Compound & Symmetry & Theory & Volume [Å³ per atom] \\
\hline
monoclinic RbNaZnO$_{2}$ & C2/c & vdW-DF3-opt1 & 15.6 \\